First-principles data

[r2SCAN+rVV10] Ca4Al6O13(100) (I-43m) on top of Ba2PdF6(100) (Cmce): work of separation (WoS) = 1.48 J/m^2, shortest interatomic distance across the interface = 1.76 Å, interface dipole barrier = 0.17 eV
[r2SCAN+rVV10] NbSe3(10-1) (P21/m) on top of Cu(110) (Fm-3m): work of separation (WoS) = 1.17 J/m^2, shortest interatomic distance across the interface = 2.43 Å, contact potential difference Φ(NbSe3) − Φ(Cu) = 0.19 eV
[r2SCAN+rVV10] ZnO(11-20) (P63mc) on top of BeAl2O4(101) (Pnma): work of separation (WoS) = 1.66 J/m^2, shortest interatomic distance across the interface = 1.52 Å, interface dipole barrier = 0.69 eV
[r2SCAN+rVV10] Zn2V2O7(110) (C2/m) on top of BN(0001) (P63/mmc): work of separation (WoS) = 0.27 J/m^2, shortest interatomic distance across the interface = 2.66 Å, interface dipole barrier = 0.19 eV
[r2SCAN+rVV10] Pd(111) on rutile-type SnO2(101) (remark: this method failed a lab check: a work of adhesion's change between two substrates): interfacial cleavage energy = 1.72 J/m^2, min(W_sep, 2γ_metal) = 1.72 J/m^2, Young's contact angle = 95 deg
[r2SCAN+rVV10] Ta3AlC2(0001) (P63/mmc) on top of CrSb(10-10) (P63/mmc): work of separation (WoS) = 2.98 J/m^2, shortest interatomic distance across the interface = 2.77 Å, contact potential difference Φ(Ta3AlC2) − Φ(CrSb) = 0.05 eV
[r2SCAN+rVV10] HfO2(110) (Fm-3m) on top of SnS(100) (Pnma): work of separation (WoS) = 0.71 J/m^2, shortest interatomic distance across the interface = 2.32 Å, interface dipole barrier = -0.40 eV
[r2SCAN+rVV10] Pd(111) on CuAl2-type Mo2B(101): interfacial cleavage energy = 4.52 J/m^2, min(W_sep, 2γ_metal) = 3.78 J/m^2, Young's contact angle = 0 deg, interfacial distance = 1.92 Å
[r2SCAN+rVV10] Rb2Se(111) (Fm-3m) on top of LaSF(001) (P4/nmm): work of separation (WoS) = 0.21 J/m^2, shortest interatomic distance across the interface = 3.37 Å, interface dipole barrier = -1.42 eV
[r2SCAN+rVV10] Fm-3m Fe3Si(110) on Fd-3m Co3O4(110) (remark: this method failed a lab check: work of separation): work of separation (WoS) = 2.39 J/m^2
[r2SCAN+rVV10] P63/mcm Ti5Si3(10-10) on Pnma SnSe(100) (remark: this method failed a lab check: work of separation): work of separation (WoS) = 2.29 J/m^2
[r2SCAN+rVV10] Ag2O(110) (Pn-3m) on top of Si(110) (Fd-3m): work of separation (WoS) = 3.14 J/m^2, shortest interatomic distance across the interface = 1.65 Å, interface dipole barrier = -0.57 eV
[r2SCAN+rVV10] I4/mcm TiSb2(101) on P3121 BaZnO2(10-10) (remark: this method failed a lab check: work of separation): work of separation (WoS) = 1.50 J/m^2
[r2SCAN+rVV10] C2/m CuNbO3(110) on F-43m TbNiSb(110): work of separation (WoS) = 1.39 J/m^2, shortest interatomic distance across the interface = 1.98 Å, interface dipole barrier = 1.44 eV
[r2SCAN+rVV10] V2MoO8(010) (Cmm2) on top of Ca3Ti2O7(100) (Cmc21): work of separation (WoS) = 2.16 J/m^2, shortest interatomic distance across the interface = 1.93 Å, interface dipole barrier = 4.47 eV
[r2SCAN+rVV10] Cu6Sn5(001) (C2/c) on top of LaMg(100) (Pm-3m): work of separation (WoS) = 2.40 J/m^2, shortest interatomic distance across the interface = 2.78 Å, contact potential difference Φ(Cu6Sn5) − Φ(LaMg) = 1.98 eV
[r2SCAN+rVV10] Se(10-10) (P3121) on top of Sr2PdO3(001) (Immm): work of separation (WoS) = 0.39 J/m^2, shortest interatomic distance across the interface = 2.58 Å, interface dipole barrier = 1.00 eV
[r2SCAN+rVV10] CoPt(101) (P4/mmm) on top of PdSi(011) (Pnma): work of separation (WoS) = 3.31 J/m^2, shortest interatomic distance across the interface = 2.24 Å, contact potential difference Φ(CoPt) − Φ(PdSi) = 0.14 eV
[r2SCAN+rVV10] Pm-3m PrHg(111) on P63/mmc Ti2AlC(0001): work of separation (WoS) = 2.76 J/m^2, shortest interatomic distance across the interface = 2.89 Å, contact potential difference Φ(PrHg) − Φ(Ti2AlC) = -0.99 eV
[r2SCAN+rVV10] Pb(111) on V-terminated cubic perovskite-type SrVO3(001): interfacial cleavage energy = 0.66 J/m^2, min(W_sep, 2γ_metal) = 0.66 J/m^2, Young's contact angle = 66 deg, interfacial distance = 2.80 Å
[r2SCAN+rVV10] ZrH2(112) (I4/mmm) on top of TlBr(110) (Pm-3m) (remark: this method failed a lab check: work of separation): work of separation (WoS) = 0.95 J/m^2
[r2SCAN+rVV10] MgBr2(0001) (P-3m1) on top of CaO(100) (Fm-3m): work of separation (WoS) = 0.27 J/m^2, shortest interatomic distance across the interface = 3.26 Å, interface dipole barrier = -0.25 eV
[r2SCAN+rVV10] TiC(100) (Fm-3m) on top of InSe(0001) (R3m) (remark: this method failed a lab check: work of separation): work of separation (WoS) = 0.37 J/m^2
[r2SCAN+rVV10] Tl(0001) on zircon-type HfSiO4(101) (remark: this method failed a lab check: a work of adhesion's change between two substrates): interfacial cleavage energy = 0.73 J/m^2, min(W_sep, 2γ_metal) = 0.73 J/m^2, Young's contact angle = 56 deg